Computed values

TiC (Fm-3m), solute Cu atoms, chemical potentials bounded by the elemental phases or spontaneous vacancy formation, competing compounds not considered; optB86b-vdW on r²SCAN geometries (remark: the same calculation in r2SCAN missed its lab check; this route is in doubt); equilibrium activation energy for diffusion by the Ti vacancy mechanism, relative to its most stable site (Ti-rich limit) 10.20 eV; equilibrium Ea for Ti-vacancy-assisted diffusion from the ground-state site, C-rich 7.61 eV
surface reaction CH2OH(ads) → CHOH(ads) + H(ads) on C49-TiSi2(021) with Si termination (lattice parameters a < c < b); optB88-vdW//rev-vdW-DF2 (remark: not checked against measurements); reaction energy relative to isolated adsorbed species, without coadsorbate interactions 0.62 eV
Cu2O(100) surface bearing 5.6 bridging OH groups per nm², representing the native oxide of copper, tetrakis(dimethylamido)titanium adsorbed, 1.43 nm² of surface per supercell; r²SCAN+rVV10; shortest distance from the molecule's N to the surface's H 1.77 Å; net charge of the adsorbed molecule by Bader charge analysis 0.02 e
the reaction CH2CCH* → CH2CC* + H* on N-terminated ε-TaN(10-11); optB88-vdW//rev-vdW-DF2 (remark: the same calculation in rev-vdW-DF2 missed its lab check); intrinsic activation energy of the surface step, from the adsorbed reactant 1.05 eV
pristine Ru(0001), reaction RuO4 → RuO3* + O* at a full inhibitor layer of ethanethiol (bound by EtSH → C2H5S* + ½ H2; 6.3 per nm²), surface cell area 1.57 nm², p = 10 Pa; transition-state theory on rev-vdW-DF2//r²SCAN+rVV10 (remark: not checked against measurements; each molecule is taken to wait as the bound ion; from a constrained structure, not a true saddle; the adsorbed precursor is ionized, so this holds only at about one per cell; the inhibitors move aside, over an unknown barrier; the rate leaves out the wait in a deeper state, so may be far too fast; the top may be a constrained point on the way into the layer; with estimated vibrations); log10 of the site-normalised net rate (s⁻¹) at 150 °C, parallel reactions not considered -1.1; log10 of the site-normalised net rate (s⁻¹) at 250 °C, parallel reactions not considered -0.7; log10 of the site-normalised net rate (s⁻¹) at 350 °C, parallel reactions not considered -0.5
Ir(111)-(2×2)-O (θ = 1/4, fcc sites), surface Ir atom (bonded to 9 Ir, and to Si of the adsorbate; 1.2 Å below the adsorbate-free surface's top heavy atom) beside intact adsorbed SiH2, surface concentration Γ = 0.98 nm⁻²; r²SCAN ΔSCF on r²SCAN+rVV10 geometries (remark: its lab check passed, but had no case like this; at best metastable, as a reacted form is lower; a bond of the surface opens); Fermi-referenced Ir 4f7/2 XPS binding energy calibrated to a single measured peak 60.28 eV; Ir 4f7/2 chemical shift referenced to the substrate's own Ir 4f7/2 line -0.53 eV; initial-state term of ΔEB(Ir 4f7/2) relative to the substrate line -0.73 eV; ΔBE_final(Ir 4f7/2) vs. substrate peak 0.20 eV
process e⁻ + Fe(CO)3(OH2) → Fe(CO)3⁻ + H2O (DEA, gas phase); r²SCAN-D4//ωB97X-D3(BJ) (remark: not checked against measurements; a ground state's spin is unsure); 0 K thermochemical threshold energy -1.05 eV
amorphous SiO2 with 4.1 OH per nm², carrying the product of O-H* + Ru(tmm)(CO)3 → O-Ru(CO)3(tmm·H)*, reaction Ru(CO)3(tmm·H)* + H2 → RuH(CO)3(tmm·H)* + H* (with that H on an atom that held the fragment), 1.45 nm² cell, gas at 10 Pa; transition-state theory on ωB97M-V//r²SCAN+rVV10 (remark: not checked against measurements; one patch of a glass that a learned potential made; the slab has a lower form; with estimated vibrations); decadic logarithm of the rate coefficient in s⁻¹ for reaction out of the adsorbed state at 250 °C -1.6